Computed values

With HSE06, we obtain for SrPt2Sb2 (P21/m) a calculated energy band gap of 0.00 eV. Experimentally, SrPt2Sb2 (phase not stated) has a band gap of 0 eV (a metal, no gap). With r2SCAN+rVV10, we obtain for Sb2Br9 (P-3m1) an ε″ (interband, 0.5 eV) of 1.0, an ε″ (interband, 0.75 eV) of 2.5, an ε″ (interband, 1 eV) of 2.6, an ε″ (interband, 1.25 eV) of 2.8, an ε″ (interband, 1.5 eV) of 3.2 and an ε″ (interband, 2 eV) of 2.0. With r²SCAN, we obtain for LaNi2Au3 (Imm2) a lanthanum 5d occupation number per atom of 2.5, an occupied La 5d band center relative to the Fermi level of -3.24 eV, a lanthanum 4f occupation number per atom of 0.2, an occupied La 4f band center relative to the Fermi level of -2.34 eV, a nickel 3d occupation number per atom of 8.9 and an occupied Ni 3d band center relative to the Fermi level of -1.17 eV. Calculations on LiAcMgSe3 (P21/m) with HSE06 yield a calculated E_g (direct) of 2.45 eV, a calculated SOC-corrected band gap of 2.35 eV and a calculated smallest direct gap including spin–orbit coupling (SOC) of 2.37 eV.